Computed values

When the band of the O-H stretch of hydrogen-bonded OH bonded to Si (the higher in wavenumber of 2 such; one mode per cell) at the reacting site after the step Ru(chd)(CO)3 → Ru(chd)(CO)2* + CO (chd = 1,3-cyclohexadiene) on α-cristobalite SiO2(101) with 4.9 single silanols per nm² (1.6 nm² cell) is calculated with r²SCAN+rVV10 (remark: such values missed their lab check in r2SCAN+rVV10; the product may have lower forms), the harmonic wavenumber is 3758 cm-1 and the harmonic wavenumber with D in place of H is 2736 cm-1.